r²SCAN gives an O atom (bonded to 2 In and 1 Ga at 1.84 to 2.28 Å) in In-Ga-Zn oxide (amorphous, 3:2:1 metal atomic ratio) (quenched, defect-free, sample ID 1) (remark: such values missed their lab check; a learned potential made the glass) a quadrupole coupling C_Q of ¹⁷O of 5.20 MHz and a field-gradient asymmetry η of 0.63.
HSE06 on r²SCAN geometries gives an O atom (bonded to 2 In and 1 Ga; 3.75 Å from the defect) at interstitial H (charge -1; as a hydroxyl; nearest metals Ga at 2.5 Å, In at 2.8 Å, Zn at 3.1 Å, Ga at 3.2 Å and Zn at 5.4 Å) in amorphous InGaZnO4 of low density (5.24 g/cm³) (remark: such values missed their lab check; a learned potential made the glass; it may ionize in a larger cell; metals trap two of the electrons, and in HSE06 such forms are almost never as stable as charge +1; includes a lasting rearrangement of the glass) a quadrupole coupling C_Q of ¹⁷O of 4.68 MHz.
HSE06 on r²SCAN geometries gives an O atom (bonded to 2 In and 2 Zn; to 2 In, 1 Ga and 1 Zn without the defect; 3.09 Å from the defect) at interstitial H (charge -1; as H on metal; nearest metals In at 1.8 Å, In at 2.5 Å, In at 2.9 Å, Zn at 3.3 Å and Zn at 3.5 Å) in amorphous In-Ga-Zn oxide (In:Ga:Zn = 4:1:1) (remark: such values missed their lab check; a learned potential made the glass; usually not the lowest form at this charge; includes a lasting rearrangement of the glass) a quadrupole coupling C_Q of ¹⁷O of -2.75 MHz.
LAK on r²SCAN geometries gives an O atom (bonded to 3 In and 1 Zn; 3.46 Å from the defect) at an O vacancy holding one H (charge +1; as H on metal; the missing O was bonded to 1 In, 1 Ga and 2 Zn; nearest metals Zn at 2.0 Å, Zn at 2.0 Å, In at 2.5 Å, Ga at 2.9 Å and Ga at 3.2 Å) in In-Ga-Zn oxide (amorphous, 3:1:2 metal atomic ratio) (remark: such values missed their lab check; a learned potential made the glass) a quadrupole coupling C_Q of ¹⁷O of -2.14 MHz.
r²SCAN predicts that an O atom (bonded to 3 Ga; to 3 Ga and 1 Zn without the defect; 3.94 Å from the defect) at interstitial H (charge -1; as H on metal; nearest metals Zn at 1.9 Å, In at 1.9 Å, Ga at 2.6 Å, In at 2.8 Å and Zn at 2.8 Å) in In-Ga-Zn oxide (amorphous, 1:3:2 metal atomic ratio) (remark: such values missed their lab check; a learned potential made the glass; usually not the lowest form at this charge; includes a lasting rearrangement of the glass) has a quadrupole coupling C_Q of ¹⁷O of 4.86 MHz and a field-gradient asymmetry η of 0.40.
r²SCAN predicts that an O atom (bonded to 1 In and 2 Ga at 1.96 to 2.22 Å) in amorphous In-Ga-Zn oxide (In:Ga:Zn = 4:2:3) (defect-free, quenched sample 1) (remark: such values missed their lab check; a learned potential made the glass; the sign means little, as η is near 1) has a quadrupole coupling C_Q of ¹⁷O of 3.41 MHz and a field-gradient asymmetry η of 0.96.
r²SCAN with semicore states predicts that an O atom (bonded to 2 Ga and 2 Zn at 1.87 to 2.17 Å) in In-Ga-Zn oxide (amorphous, 1:2:1 metal atomic ratio) (quenched, defect-free, sample ID 2) (remark: such values missed their lab check; a learned potential made the glass) has a quadrupole coupling C_Q of ¹⁷O of 3.10 MHz.
r²SCAN predicts that an O atom (bonded to 2 Ga and 2 Zn; to 1 Ga and 2 Zn without the defect; 2.84 Å from the defect) at interstitial H (charge -1; as H on metal; nearest metals Ga at 1.5 Å, Zn at 2.2 Å, Zn at 2.3 Å, Zn at 2.9 Å and Zn at 3.4 Å) in non-crystalline Ga-Zn oxide of metal composition Ga:Zn = 1:2 (remark: such values missed their lab check; a learned potential made the glass; usually not the lowest form at this charge) has a quadrupole coupling C_Q of ¹⁷O of 3.03 MHz and a field-gradient asymmetry η of 0.15.
HSE06 on r²SCAN geometries gives an O atom (bonded to 1 In and 3 Zn; 3.11 Å from the defect) at an O vacancy holding one H (charge +1; as H on metal; the missing O was bonded to 3 In; nearest metals In at 2.1 Å, In at 2.2 Å, In at 2.9 Å, In at 3.5 Å and Zn at 3.6 Å) in amorphous In-Zn oxide (In:Zn = 1:5) (remark: such values missed their lab check; a learned potential made the glass) a quadrupole coupling C_Q of ¹⁷O of 3.61 MHz.
LAK on r²SCAN geometries gives an O atom (bonded to 3 In; 2.81 Å from the defect) at interstitial H (charge +1; as a hydroxyl; nearest metals In at 2.5 Å, In at 2.7 Å, In at 2.7 Å, In at 2.9 Å and In at 3.0 Å) in non-crystalline In-Ga oxide of metal composition In:Ga = 3:1 (remark: such values missed their lab check; a learned potential made the glass; includes a lasting rearrangement of the glass; the sign means little, as η is near 1) a quadrupole coupling C_Q of ¹⁷O of -3.81 MHz.
HSE06 on r²SCAN geometries gives an O atom (bonded to 2 In and 2 Zn at 1.92 to 2.33 Å) in In-Ga-Zn oxide (amorphous, 5:1:6 metal atomic ratio) (quenched, defect-free, sample ID 2) (remark: such values missed their lab check; a learned potential made the glass) a quadrupole coupling C_Q of ¹⁷O of -0.38 MHz.
LAK on r²SCAN geometries predicts that an O atom (bonded to 4 In; 2.90 Å from the defect) at an O vacancy (charge +2; the missing O was bonded to 4 In; nearest metals In at 2.0 Å, In at 2.1 Å, In at 2.3 Å, In at 2.6 Å and In at 3.4 Å) in non-crystalline In-Zn oxide of metal composition In:Zn = 2:1 (remark: such values missed their lab check; a learned potential made the glass) has a quadrupole coupling C_Q of ¹⁷O of 1.72 MHz.
LAK on r²SCAN geometries gives an O atom (of a hydroxyl; neighbours Zn at 1.98 Å (which has 4 O), In at 2.28 Å (5 O); H at 0.987 Å; 0.99 Å from the defect) at interstitial H (charge +1; as a hydroxyl; nearest metals Zn at 2.3 Å, In at 2.7 Å, Zn at 2.7 Å, Zn at 2.8 Å and In at 2.8 Å) in non-crystalline In-Zn oxide of metal composition In:Zn = 1:3 (remark: such values missed their lab check; a learned potential made the glass) a quadrupole coupling C_Q of ¹⁷O of -5.10 MHz and a field-gradient asymmetry η of 0.29.
HSE06 on r²SCAN geometries gives an O atom (bonded to 1 In, 1 Ga and 2 Zn; 3.73 Å from the defect) at interstitial H (charge -1; as H on metal; nearest metals Zn at 1.7 Å, Zn at 1.7 Å, Ga at 2.5 Å, Zn at 3.0 Å and Ga at 3.2 Å) in In-Ga-Zn oxide (amorphous, 1:1:2 metal atomic ratio) (remark: such values missed their lab check; a learned potential made the glass; usually not the lowest form at this charge; the sign means little, as η is near 1) a quadrupole coupling C_Q of ¹⁷O of 4.42 MHz.
HSE06 on r²SCAN geometries predicts that an O atom (neighbours Ga at 1.85 Å (which has 4 O), Ga at 1.88 Å (4 O), Zn at 1.93 Å (4 O); 2.44 Å from the defect) at interstitial H (charge -1; as H on metal; nearest metals In at 1.8 Å, Ga at 1.8 Å, In at 3.1 Å, Ga at 3.1 Å and In at 3.4 Å) in In-Ga-Zn oxide (amorphous, 3:1:1 metal atomic ratio) (remark: such values missed their lab check; a learned potential made the glass; usually not the lowest form at this charge) has a quadrupole coupling C_Q of ¹⁷O of 4.94 MHz and a field-gradient asymmetry η of 0.05.
r²SCAN gives an O atom (bonded to 2 In, 1 Ga and 1 Zn at 1.95 to 2.32 Å) in In-Ga-Zn oxide (amorphous, 5:1:3 metal atomic ratio) (quenched, defect-free, sample ID 1) (remark: such values missed their lab check; a learned potential made the glass) a quadrupole coupling C_Q of ¹⁷O of 1.35 MHz and a field-gradient asymmetry η of 0.61.
HSE06 on r²SCAN geometries gives an O atom (bonded to 2 Ga and 1 Zn; 3.85 Å from the defect) at an O vacancy holding two H (charge 0; as two H on metals; the missing O was bonded to 1 In and 2 Ga; nearest metals Ga at 1.8 Å, In at 2.1 Å, Ga at 2.5 Å, Zn at 3.3 Å and Ga at 3.4 Å) in amorphous In-Ga-Zn oxide (In:Ga:Zn = 2:3:1) (remark: such values missed their lab check; a learned potential made the glass) a quadrupole coupling C_Q of ¹⁷O of 5.43 MHz.
HSE06 on r²SCAN geometries gives an O atom (bonded to 3 In and 1 Zn; 3.10 Å from the defect) at an O vacancy holding two H (charge 0; as two H on metals; the missing O was bonded to 2 In and 2 Zn; nearest metals Zn at 2.0 Å, In at 2.1 Å, In at 2.2 Å, Zn at 2.5 Å and Zn at 3.4 Å) in In-Ga-Zn oxide (amorphous, 2:1:1 metal atomic ratio) (remark: such values missed their lab check; a learned potential made the glass) a quadrupole coupling C_Q of ¹⁷O of 1.34 MHz.
HSE06 on r²SCAN geometries predicts that an O atom (bonded to 2 In and 1 Ga; 2.76 Å from the defect) at an O vacancy holding two H (charge 0; as two H on metals; the missing O was bonded to 3 In and 1 Ga; nearest metals Ga at 1.9 Å, In at 2.3 Å, In at 2.6 Å, In at 2.6 Å and Ga at 3.3 Å) in In-Ga-Zn oxide (amorphous, 2:1:2 metal atomic ratio) (remark: such values missed their lab check; a learned potential made the glass) has a quadrupole coupling C_Q of ¹⁷O of 5.85 MHz.
r²SCAN gives an O atom (neighbours Ga at 1.84 Å (which has 4 O), Ga at 1.84 Å (4 O), Zn at 2.05 Å (4 O); 2.13 Å from the defect) at an O vacancy (charge +2; the missing O was bonded to 1 Ga and 2 Zn; nearest metals Ga at 1.9 Å, Zn at 2.9 Å, Ga at 2.9 Å, Zn at 3.0 Å and Zn at 3.1 Å) in non-crystalline Ga-Zn oxide of metal composition Ga:Zn = 2:1 (remark: such values missed their lab check; a learned potential made the glass) a quadrupole coupling C_Q of ¹⁷O of 4.44 MHz and a field-gradient asymmetry η of 0.81.
HSE06 on r²SCAN geometries gives an O atom (bonded to 1 In and 2 Ga at 1.83 to 2.10 Å) in non-crystalline In-Ga oxide of metal composition In:Ga = 1:5 (quenched, defect-free, sample ID 2) (remark: such values missed their lab check; a learned potential made the glass; the sign means little, as η is near 1) a quadrupole coupling C_Q of ¹⁷O of 4.50 MHz.
HSE06 on r²SCAN geometries gives an O atom (bonded to 1 In, 1 Ga and 1 Zn; to 2 In, 1 Ga and 1 Zn without the defect; 3.03 Å from the defect) at interstitial H (charge -1; as a hydroxyl; nearest metals Zn at 2.3 Å, Zn at 2.4 Å, Ga at 2.7 Å, Zn at 2.7 Å and Ga at 2.7 Å) in In-Ga-Zn oxide (amorphous, 2:2:1 metal atomic ratio) (remark: such values missed their lab check; a learned potential made the glass; the structure isn't a minimum in HSE06; metals trap two of the electrons, and in HSE06 such forms are almost never as stable as charge +1) a quadrupole coupling C_Q of ¹⁷O of 4.46 MHz.
HSE06 on r²SCAN geometries predicts that an O atom (bonded to 2 In and 1 Ga; 3.18 Å from the defect) at an O vacancy holding one H (charge +1; as H on metal; the missing O was bonded to 4 In; nearest metals In at 2.1 Å, In at 2.2 Å, In at 2.3 Å, Ga at 3.3 Å and In at 3.6 Å) in non-crystalline In-Ga oxide of metal composition In:Ga = 1:2 (remark: such values missed their lab check; a learned potential made the glass) has a quadrupole coupling C_Q of ¹⁷O of 5.23 MHz.
r²SCAN predicts that an O atom (bonded to 3 In and 1 Ga; 3.93 Å from the defect) at an O vacancy holding one H (charge +1; as H on metal; the missing O was bonded to 2 In and 1 Ga; nearest metals Ga at 1.9 Å, In at 2.0 Å, In at 2.1 Å, Ga at 3.4 Å and In at 3.6 Å) in non-crystalline In-Ga oxide of metal composition In:Ga = 2:1 (remark: such values missed their lab check; a learned potential made the glass) has a quadrupole coupling C_Q of ¹⁷O of 3.02 MHz and a field-gradient asymmetry η of 0.63.
r²SCAN gives an O atom (neighbours In at 2.17 Å (which has 6 O), In at 2.19 Å (5 O), In at 2.25 Å (5 O), In at 2.41 Å (6 O); 1.79 Å from the defect) at an O vacancy (charge +2; the missing O was bonded to 4 In; nearest metals In at 2.1 Å, In at 2.2 Å, In at 2.3 Å, In at 2.3 Å and In at 3.4 Å) in non-crystalline In-Zn oxide of metal composition In:Zn = 5:1 (remark: such values missed their lab check; a learned potential made the glass; includes a lasting rearrangement of the glass) a quadrupole coupling C_Q of ¹⁷O of -3.30 MHz and a field-gradient asymmetry η of 0.67.
r²SCAN gives an O atom (bonded to 3 In and 1 Zn; 3.46 Å from the defect) at interstitial H (charge -1; as H on metal; nearest metals In at 1.7 Å, In at 1.9 Å, In at 2.7 Å, In at 2.8 Å and In at 3.4 Å) in non-crystalline In-Zn oxide of metal composition In:Zn = 1:1 (remark: such values missed their lab check; a learned potential made the glass; usually not the lowest form at this charge) a quadrupole coupling C_Q of ¹⁷O of -1.31 MHz and a field-gradient asymmetry η of 0.57.
r²SCAN predicts that an O atom (bonded to 1 In and 2 Ga; 3.46 Å from the defect) at an O vacancy holding one H (charge +1; as H on metal; the missing O was bonded to 4 In; nearest metals In at 2.2 Å, In at 2.3 Å, In at 2.4 Å, In at 2.5 Å and In at 3.7 Å) in non-crystalline In-Ga oxide of metal composition In:Ga = 1:1 (remark: such values missed their lab check; a learned potential made the glass) has a quadrupole coupling C_Q of ¹⁷O of 4.90 MHz and a field-gradient asymmetry η of 0.36.